{"formula": "TiTaMo2", "sg": "No. 63", "case": "(0 0 1) surface plane, 9.0 Å thick layer", "xc": "GGA-PBEsol", "surface energy [J/m²]": 2.59}
{"formula": "Cu2Ga2TeS3", "sg": "No. 5", "xc": "TASK", "mean electron mass [electron masses]": 0.20}